First-principles data

| Crystal | Case | Functional | Remark | Core-level Hf 4f7/2 binding energy (from the vacuum level of the adsorbate-free surface, calibrated to one measured line) [eV] |
|---|---|---|---|---|
| monoclinic HfO₂ (-111) surface after fluorination (18.3 × 10¹⁴ F atoms/cm²) | surface Hf atom (bonded to 4 F and 4 O; 2.2 Å below the adsorbate-free surface's top heavy atom; one of 2 alike) beside reacted HfI4 (split into HfI3 (on F) and I (on Hf)), adsorbed at a surface density of 0.76 × 10¹⁴ per cm² | r2SCAN ΔSCF on r2SCAN+rVV10 geometries | its lab check passed, but had no case like this; the surface is metastable, as it has a lower form; its calibration, in a metal, may not carry over; other products may be lower; less sure, as electrons probably drifted into a level that the hole pulls down; less sure for a transition metal in a compound | 24.60 |